Task: estimate the HSE12s result for orthorhombic PtPd2Cd (space group #65).
Answer: D(E) averaged from about 0.4 eV below to about 0.4 eV above EF 0.521 states/eV per atom

Q: What does AM05 give for α-zirconium monosilicide (space group #62)?
A: The D(E) averaged from about 0.4 eV below to about 0.4 eV above EF is 0.323 states/eV per atom.

Q: What does PBEsol give for orthorhombic Y2HfTi3Ir4 (space group #21)?
A: The D(E) averaged from about 0.4 eV below to about 0.4 eV above EF is 0.855 states/eV per atom, the polycrystalline shear modulus in the Voigt-Reuss-Hill approximation is 36.02 GPa, the modulus of elasticity (Hill average) is 100.3 GPa, the maximum phonon frequency at Γ (simulation cell) is 323.3 cm-1, the YTi2Ir2–YHf2Ir2 mixing energy (I4/mmm endmembers as reference) is 12.24 meV per atom and the Poisson's ratio (Hill) is 0.392.

Task: estimate the PBEsol result for monoclinic NiPtCu2 (space group #12).
Answer: D(E) averaged from about 0.4 eV below to about 0.4 eV above EF 0.909 states/eV per atom, spin polarization near the Fermi level -12.15 %, maximum phonon frequency at Γ (simulation cell) 282.1 cm-1 and max. atomic spin moment ms 0.169 μ_B